First-principles data

Q: What does LAK on r2SCAN geometries give for an H that isn't a hydroxyl's at an O vacancy holding one H (charge 0; with one electron trapped on metals) in amorphous indium zinc oxide with an atomic In:Zn ratio of 1:5 (remark: not checked against measurements; a learned potential made the glass; such forms are almost never the stable ones; most sites may ionize in a larger cell; some sites aren't minima in HSE06; some sites have a separate and much higher structure than the next lower charge's)?
A: The mean ¹H A_iso over 9 sites is 59 MHz, the isotropic part of the hydrogen-1 hyperfine tensor (lowest of 9 sites) is 2.0 MHz, the highest isotropic hyperfine constant a_iso of ¹H across 9 sites is 121 MHz and the 1σ dispersion in the isotropic part of the ¹H hyperfine tensor over 9 sites is 40 MHz.

Q: What does HISS give for the N(O) defect in cuprite (cuprous oxide) (net spin 1 μB at charge 0 and 0 μB at charge -1) (remark: the carrier changes its orbital on the way; from an extrapolated curve; such barriers missed their lab check, and real ones can be far lower)?
A: The classical thermal barrier for hole capture from the 1D configuration-coordinate model, starting charge state -1 is 1.49 eV.

Task: estimate the DD-r2SCAN result for a P(Ge)-As(Ge) pair in diamond-cubic germanium (space group Fd-3m, No. 227) (net spin 1 μB at charge +1 and 0 μB at charge 0, in a metastable form at charge 0) (remark: the pair isn't bound at some charges).
Answer: ΔQ (+1/0) 2.33 amu^½ Å and max. atomic displacement, +1/0 0.24 Å

Task: estimate the rev-vdW-DF2 result for the band of the C-H stretch of CH2 bonded to C and two Rh (mixed with the C-H stretch of CH3 bonded to C; the higher in wavenumber of 2 such; one mode per cell) at the reacting site before the step Et* + H* → C2H6 (earlier: C2H6 dissociates at a bond to H) on bare Rh(111) surface (1.0 nm² cell) (remark: such values missed their lab check in r2SCAN+rVV10).
Answer: ω_harm 2934 1/cm

Q: What does r2SCAN+rVV10 on rescaled rev-vdW-DF2 geometries give for H in place of one Ir atom 4.6 Å below the stepped Ir(211) surface (H sits at the side of the vacancy, whose formation is included) (remark: the same calculation in rev-vdW-DF2 missed its lab check on pure metals)?
A: The defect formation energy of substitutional H at Ir site, referenced to gaseous ½ H2 and elemental solid Ir is 1.94 eV.

Task: estimate the RPBE result for Co substituting for Al at the Σ7 (321)[-111] symmetric tilt grain boundary in CsCl-type NiAl (1.09 solute atoms per nm²) (remark: not checked against measurements).
Answer: E_seg (best site, relative to the matching site in bulk NiAl, negative if bound) -0.30 eV

Q: What does DFT-HSE06 give for B on Ga's site next to interstitial F in wurtzite GaN (space group P63mc) (charge 0, spin 1/2, about Cs symmetry, nucleus: F with 1 B at 1.38 Å, part of the defect, 2.0 Å from the atom with the most spin) (remark: in a test radical the isotropic part was over 25% off the all-electron value)?
A: The smallest-magnitude principal value of the ¹⁹F hyperfine tensor is 886 MHz, the intermediate-magnitude principal value of the ¹⁹F hyperfine tensor is 887 MHz, the ¹⁹F hyperfine A-tensor eigenvalue with the largest absolute value is 1196 MHz and the core spin-polarization component of the ¹⁹F isotropic HFCC is -52.6 MHz.

Q: What does DFT-PBEsol give for the band of the antisymmetric Si-O stretch of O bonded to C and Si (mixed with the O-C stretch of CH3 bonded to O; one mode per cell) at the reacting site after the step O-H* + Si(nPr)(OMe)3 → O-Si(OMe)3* + C3H8 on amorphous SiO2 with 4.1 OH per nm² (1.5 nm² cell) (remark: such values missed their lab check in r2SCAN+rVV10; one small patch, and a learned potential made the glass; the product may have lower forms)?
A: The ω_harm is 855 1/cm.